First-principles data

compound, space group, functional, result
CaYSe2, P63/mmc, SevenNet-l3i5 (machine-learned potential), mean atomic volume 25.4 Å3/atom
SnHg2STe2, #164, mBEEF, D(E) averaged from about 0.2 eV below to about 0.2 eV above EF 0.294 states/eV per atom